Q: What does PBEsol+D3(BJ) give for the neutral F interstitial in In3AlAs2Sb2 [No. 38] (32-atom cell, chemical potentials of the pure elements) (remark: doubtful: it includes the strain energy of another functional's geometry)?
A: The formation energy is -3.29 eV.

Q: What does hybrid DFT (HSE06) give for a neutral native Ru interstitial in Ta2RuCoSi2 [No. 166] (24-atom cell, chemical potentials of the pure elements) (remark: doubtful: it includes the strain energy of another functional's geometry)?
A: The formation energy is -2.92 eV.

Q: What does SevenNet-l3i5 (machine-learned potential) give for the neutral C interstitial in Zr10Si7 [No. 162] (silicon-rich, 34 atoms/cell)?
A: The formation energy is -0.70 eV.

Task: estimate the DFT-PBEsol result for a neutral Pd vacancy (site 5 of 7) in Pd14ZnAs [Amm2] (32-atom cell, from the pure elements).
Answer: formation energy 1.43 eV

Task: estimate the hybrid DFT (HSE06) result for a neutral Sn-on-Ge antisite (site 4 of 4) in ordered Sn0.125Si0.375Ge0.5 [No. 42] (32-atom cell, chemical potentials of the pure elements) (remark: doubtful: it includes the strain energy of another functional's geometry).
Answer: formation energy 0.55 eV

Q: What does r2SCAN+SOC give for a neutral missing W atom (site 2 of 2) in TiW2MoAl12 [No. 25] (32-atom cell, chemical potentials of the pure elements) (remark: doubtful: it includes the strain energy of another functional's geometry)?
A: The formation energy is 0.73 eV.

Task: estimate the MS0 result for a neutral O vacancy (next to 2 Bi) in Ba3FeBi2O9 [P-3m1] (30-atom cell, from the pure elements) (remark: doubtful: it includes the strain energy of another functional's geometry).
Answer: formation energy 1.75 eV

Task: estimate the MACE-MPA-0 (machine-learned potential) result for a neutral missing Pd atom in Sr2Pd3Ge [No. 166] (24-atom cell, chemical potentials of the pure elements).
Answer: formation energy 1.58 eV